Computed values

Calculations on θ-CuGa2 (space group P4/mmm) (-1.5% biaxial strain in the (001) plane) with PW91 yield a density of states within about 0.2 eV of the Fermi level of 0.256 states/eV per atom and a mean Fermi velocity of 10.92 10⁵ m/s.
With DFT-PBEsol, we obtain for WS3 (space group P6/mmm) a volume of 27 Å³ per atom.
Calculations on C4Hf3Nb3 (space group P3m1) with DFT-r2SCAN yield a density of states within about 0.2 eV of the Fermi level of 0.427 states/eV per atom.
With DFT-PBE, we obtain for Co6ZrSiGe5 (space group P6mm) a density of states within about 0.4 eV of the Fermi level of 0.680 states/eV per atom.
Calculations on Hf2NbO8Ti (space group Cmm2) (+3% shear strain between [001] and [100]) with DFT (LDA) yield a calculated band gap of 0.0 eV.
Calculations on zirconium nitride fluoride (space group F-43m) with GW (G0W0@PBE) yield a calculated smallest direct gap of 5.018 eV.
With DFT-r2SCAN, we obtain for GeHfMn (space group P-62m) a net moment of 0.9 μB per atom.
Calculations on Hg3S3SeZn (space group Pm) with DFT-r2SCAN (remark: doubtful) yield an energy of formation of -0.4 eV per atom.
Calculations on In2N7Sc5 (space group C2/m) (-2.25% biaxial strain in the (001) plane, other dimensions held) with PW91 yield a calculated smallest direct gap of 0.818 eV.
Calculations on AlN2Sc (space group P3m1) with SevenNet-l3i5 (machine-learned potential) yield a bulk modulus of 154 GPa.
With PET-OMat-S+D3(BJ) (machine-learned potential), we obtain for Al2NP (space group R3m) (+1.2% biaxial strain in the (0001) plane) a lowest optical phonon at the zone centre (negative if imaginary) of 151.2 cm⁻¹.
Calculations on BaLaAuSi3 (space group Amm2) with rSCAN yield a density of states within about 0.4 eV of the Fermi level of 0.417 states/eV per atom.
With DFT-PBEsol, we obtain for NiAs-type PtSn (space group P63/mmc) a lattice constant a of 4.125 Å, a lattice constant c of 5.441 Å, a density of 13.00 g/cm³ and a mean distance to the nearest neighbour of 2.731 Å. Experimentally, it has a = 4.1, c = 5.432 Å (niggliite) and a density of 13.18 g/cm³ (niggliite, nickeline group).
Calculations on Se5Te3W4 (space group P3m1) (-2.4% biaxial strain in the (0001) plane) with PBE0@PBE yield a calculated band gap of 1.7 eV.
With PW91, we obtain for C2MoW (space group Pmm2) a density of states within about 0.2 eV of the Fermi level of 0.188 states/eV per atom and a mean Fermi velocity of 4.990 10⁵ m/s.
Calculations on SeTe3W2 (space group P3m1) with rev-vdW-DF2 yield a density of 9.502 g/cm³, a mean distance to the nearest neighbour of 2.677 Å, a lattice constant a of 3.476 Å and a mean distance from the W site to its 6 nearest neighbours of 2.691 Å.